{"formula": "SiIOC(CH₃)(CHC(CH₃)(O))(ads) → acac(ads) + SiI(ads) on ScSi(010) with Sc/Si termination (axes c < a < b)", "case": "acac: acetylacetonate", "xc": "rev-vdW-DF2", "remark": "not checked against measurements", "reaction energy for separately adsorbed reactants and products [eV]": -0.74}
{"formula": "amorphous SiO₂ surface with OSiMe3 and OH densities of 2.1 and 2.1 nm⁻², respectively", "case": "intact adsorbed MoF6, adsorbate coverage of 0.69 per nm²", "xc": "r²SCAN on r²SCAN+rVV10 geometries", "remark": "one small patch, and a learned potential made the glass; the surface is metastable, as it has a lower form; at best metastable, as a reacted form is lower", "adsorbate-induced vacuum level shift relative to the adsorbate-free surface [eV]": -0.12}
{"formula": "IrAl", "sg": "Pm-3m", "case": "Ar trapped at a vacancy of Al, Ar next to 8 Ir and 6 Al", "xc": "r²SCAN", "remark": "the real crystal is probably full of vacancies, unlike this ideal one", "net Bader charge of argon [e]": -0.16, "Ar Bader volume [Å³]": 12.9}
{"formula": "O vacancy in the near-interface region of SiO₂ on strained Si₀.₇₅Ge₀.₂₅(110) (matched to Si)", "case": "within a-SiO₂, 5.1 Å beyond interface 1, first shell of 2 Si", "xc": "r²SCAN", "remark": "one site in one model; one charge is only metastable; the carrier is trapped on other atoms nearby; its rebonding leaves an atom further out short of a bond; the defect moves or rebonds away from this site; the same calculation in HSE06 missed its lab check", "thermodynamic charge transition level ε(+1/0) referenced to the Si₀.₇₅Ge₀.₂₅ valence band maximum [eV]": -1.34}
{"formula": "4H-SiC", "sg": "P63mc", "case": "S on C's site next to a vacancy of C, 4H polytype, charge +2, on the C site with 4 Si at 1.89 Å and the C site with 4 Si at 1.88 to 1.90 Å, atom: S with 4 Si at 2.17 to 2.39 Å, part of the defect", "xc": "PBEsol ΔSCF on r²SCAN geometries", "remark": "such values missed their lab check, which had only other elements", "S 2p core-level binding energy shift relative to substitutional S on the C site in charge state +2 [eV]": -0.37}
{"formula": "α-Al2O3", "sg": "R-3c", "case": "N on O's site next to interstitial Cu, charge -1, spin 1/2, about C1 symmetry, nucleus: O with 3 Al at 1.82 to 1.88 Å and 1 Cu at 2.01 Å, 2.53 Å from the atom with the most spin", "xc": "HSE", "remark": "this charge is never the stable one", "¹⁷O hyperfine coupling (A_xx + A_yy + A_zz)/3 [MHz]": -168, "¹⁷O anisotropic hfi parameter (A∥ − a)/2 [MHz]": -18.6, "¹⁷O NQCC [MHz]": 2.22, "EFG asymmetry (V_xx − V_yy)/V_zz": 0.80, "net spin within the atom's Voronoi cell [electrons]": 0.125, "s-projected spin magnetization within the atom's PAW sphere [electrons]": 0.018}
{"formula": "Ga on Al's site near the interface of Al2O3 on Al0.25Ga0.75N(0001)", "case": "4.8 Å into the amorphous Al2O3 from interface 1, the Ga face, (0001), of Al0.25Ga0.75N against Al2O3, at a site bonded to 4 O", "xc": "HSE", "remark": "one site in one model; this method missed its lab check", "effective correlation energy U for defect charge q = -1 [eV]": -0.80}
{"formula": "bare monoclinic ZrO2(-111)", "case": "Si atom (bonded to 3 H and Si, and to O of the surface) of intact adsorbed Si2H6, coverage 0.75 per nm²", "xc": "PBEsol ΔSCF on r²SCAN+rVV10 geometries", "remark": "not checked against measurements; at best metastable, as a reacted form is lower", "Si 2p3/2 binding energy shift relative to Si bonded to 3 H and Si in gas-phase Si₂H₆ [eV]": -1.06}